DFT results

| Crystal | Symmetry | Functional | Bulk elastic modulus [GPa] |
|---|---|---|---|
| SiGe | P63/mmc | MACE-MPA-0 (machine-learned potential) | 77 |
| TiAl3O6 | R3 | MACE-MPA-0 (machine-learned potential) | 215 |